Computed values

monoclinic SnSeTe (space group C2/m, No. 12) (+0.5% biaxial strain parallel to (100)) was studied in r2SCAN meta-GGA, where its calculated bandgap equals 0.00 eV.

Ni2SnSb (space group P-6m2) (+2.25% biaxial strain in the (11-20) plane) was studied in r2SCAN meta-GGA, where its calculated bandgap equals 0.00 eV.

Within WC, orthorhombic Au₃InSb₂ (space group Cmcm, No. 63) (uniaxial strain ε = +2% along [100]) is found to have a calculated bandgap of 0.00 eV.

Within HSE06+D3, monoclinic C₄H₆N₆O₃ (space group C2/c, No. 15) is found to have a calculated bandgap of 3.44 eV.

Within B3LYP, triclinic Mg₄CdHgSe₆ (space group P1, No. 1) is found to have a calculated bandgap of 2.68 eV.

trigonal HfW₂S₈ (space group P3̄m1, No. 164) was studied in AK13, where its calculated bandgap equals 1.30 eV.

monoclinic gold(III) chloride (AuCl₃) (space group P2₁/c, No. 14) was studied in HSE06+D3(BJ), where its calculated bandgap equals 2.37 eV.

Within BEEF-vdW, trigonal Au₅Cu₄Bi (space group P3m1, No. 156) is found to have a calculated bandgap of 0.00 eV.

Within r2SCAN meta-GGA, rhombohedral Bi₂AsS (space group R3̄m, No. 166) is found to have a calculated bandgap of 0.00 eV.

rhombohedral In₂GaBN₄ (space group R3m, No. 160) was studied in HSE06 hybrid DFT, where its calculated bandgap equals 1.46 eV.

Within DFT (PBEsol), tetragonal Pb₂CdSnS₄ (space group P4/mmm, No. 123) is found to have a calculated bandgap of 0.00 eV.

Within HSE06 hybrid DFT, cubic TaMo₁₅ (space group Pm3̄m, No. 221) (+1% biaxial strain parallel to (001)) is found to have a calculated bandgap of 0.00 eV.